Calculated properties

formula	symmetry	system	theory	remark	result
monoclinic Al2B2AsP3	Pm, #6	-	PBEsol	doubtful	direction-averaged optical dielectric constant 10.50; polarization-averaged long-wavelength refractive index 3.240
BaSrAu2Ga2Sn4	Amm2	-	rVV10	doubtful	electronic density of states near the Fermi level (within about 0.2 eV) 0.374 states/eV per atom
orthorhombic Ga4AlP5	Imm2, #44	-	PET-OMat-S (machine-learned potential)	without LO-TO splitting	highest Γ-point phonon frequency 430 cm^-1
In3Se2S2	C2/m	-3% biaxial strain in the (001) plane	PET-OMat-S (machine-learned potential)	without LO-TO splitting	highest Γ-point phonon frequency 231 cm^-1
monoclinic CrIr2	C2/m, #12	-	HSE06	-	electronic density of states near the Fermi level (within about 0.4 eV) 0.668 states/eV per atom; ω_max(Γ) of the simulation cell 251.8 cm^-1; maximum local spin moment 3.118 μB
LaCuP2	I-4m2	on the lattice of YCuP2	PBEsol	-	electronic density of states near the Fermi level (within about 0.2 eV) 0.231 states/eV per atom; ⟨vF⟩ 4.695 10⁵ m/s
tetragonal Cd4ZnSeTe4	I-4m2, #119	-	PBEsol	-	Debye temperature from elastic wave velocities 174.1 K
monoclinic CsRbGe2F6	Pm, #6	-	LDA	doubtful	hole eff. mass (directional harmonic avg.) 1.310 m_e
trigonal In2PAs	P3m1, #156	-	PBEsol	without LO-TO splitting	highest Γ-point phonon frequency 320 cm^-1
Y2AsTe	R-3m	-	PET-MAD-S 1.6 (machine-learned potential)	-	B0 60 GPa
rhombohedral Zr2Ir3Cd2	R-3m, #166	-2.4% [1-100] uniaxial strain	r²SCAN+SOC	-	electronic density of states near the Fermi level (within about 0.2 eV) 0.458 states/eV per atom
monoclinic RbSnS2F	P21/m, #11	-	PBEsol	-	atomic volume 23.6 Å³ per atom
monoclinic Zr3TiP2Te4	Pm, #6	lattice fixed to that of Zr3TiP2Se4	r²SCAN+D3(BJ)	-	mean nearest-neighbour distance 2.627 Å; mean distance between the tellurium site and the 3 closest atoms 2.816 Å
MgZrNi2	Fm-3m	+1.5% shear strain between [001] and [110]	HSE06	without LO-TO splitting	highest Γ-point phonon frequency 300 cm^-1
zircon-type ScVO4	I41/amd	-	LDA	-	total energy with respect to the I41/a structure -1.86 meV per atom
monoclinic MgPbCdO2ICl	Cm, #8	-	MACE-MPA-0 (machine-learned potential)	-	lowest q = 0 optical phonon frequency ν_opt (minus sign if imaginary) 56.62 cm^-1
Mo3Ir	Pm-3n	-1% uniaxial strain along [111]	HSE06	-	electronic density of states near the Fermi level (within about 0.2 eV) 0.816 states/eV per atom; strain energy per atom 1.275 meV per atom; uniaxial stress (tension positive) -2.658 GPa
Ag2BaSrSb2	P-4m2	-	HSE06	-	theoretical smallest valence-to-conduction band gap at the same k-point 1.161 eV; hole eff. mass (directional harmonic avg.) 0.358 m_e
monoclinic Na3LiSr2O4	Cm, #8	-1% (100) biaxial strain	optB88-vdW	-	theoretical smallest valence-to-conduction band gap at the same k-point 2.917 eV
monoclinic Si2Te3S	C2, #5	-	PET-OMAD-S (machine-learned potential)	doubtful: it relaxed to a cell whose proportions differ from the given one's by over 8%	formation energy from the elements -0.14 eV per atom
orthorhombic BeZn2S2Te	Imm2, #44	-	HSE06	-	theoretical VBM–CBM gap 2.30 eV
rhombohedral Na2AgScCl6	R-3, #148	-	BEEF-vdW	-	hole eff. mass (directional harmonic avg.) 1.973 m_e; Voigt–Reuss–Hill shear modulus 8.40 GPa; Hill Young's modulus EH 22.77 GPa; C11 35.08 GPa; C12 21.46 GPa; C13 19.32 GPa
tetragonal InSb2O4Br	P4/mmm, #123	-	HSE06	-	formation energy from the elements -1.28 eV per atom
trigonal InGa5P3Sb3	P3m1, #156	-2% (11-20) biaxial strain	PBEsol	-	lowest q = 0 optical phonon frequency ν_opt (minus sign if imaginary) 22.31 cm^-1
Cd2AgGaTe4	I-42m	-	r²SCAN	-	atomic volume 32.9 Å³ per atom
GaAl6BN8	F-43m	at 3 GPa	PET-MAD-S 1.6 (machine-learned potential)	-	directionally averaged lattice thermal conductivity κL at 300 K 47.71 W m⁻¹ K⁻¹; Tr(κL)/3 at 300 K with zero isotopic mass variance 49.10 W m⁻¹ K⁻¹
SrCaAuSb	F-43m	-	vdW-DF-C09	-	theoretical VBM–CBM gap 0.42 eV
CsCl-type RhAl	-	-2% [110] uniaxial strain	vdW-DF-cx	-	electronic density of states near the Fermi level (within about 0.2 eV) 0.327 states/eV per atom; ⟨vF⟩ 5.163 10⁵ m/s; strain energy per atom 4.178 meV per atom; uniaxial stress (tension positive) -5.120 GPa
trigonal Ta2WSiC4	P3m1, #156	-1.6% (0001) biaxial strain	r²SCAN	-	theoretical VBM–CBM gap 0.00 eV
orthorhombic CaSi3Ge	Fmm2, #42	-	vdW-DF-cx	-	electronic density of states near the Fermi level (within about 0.2 eV) 0.342 states/eV per atom
orthorhombic Sr2IrPtGe6	Amm2, #38	-	r²SCAN	-	electronic density of states near the Fermi level (within about 0.4 eV) 0.303 states/eV per atom; ω_max(Γ) of the simulation cell 248.5 cm^-1; mixing enthalpy with respect to I4mm SrIrGe3 and I4mm SrPtGe3 -5.976 meV per atom
tetragonal BeZnSe2	I-42d, #122	-	PBEsol	without LO-TO splitting	highest Γ-point phonon frequency 524 cm^-1